Calculated properties

Ag (Fm-3m); PBEsol+SOC; density of states within about 0.4 eV of the Fermi level 0.276 states/eV per atom
LaLuTa2O8 (P-1), 2 + 2 superlattice; DFT (PBE); volume 13 Å³/atom
ordered Cd0.25Hg0.25Zn0.5S0.5Se0.5 (P3m1, #156), 3/3 SL; DFT (PBEsol); electron effective mass 0.07 m_e
Tl2O, nanosheet, 180°-twisted bilayer, Tl-on-Tl stacking; HSE06@PBE; ionization potential 5.1 eV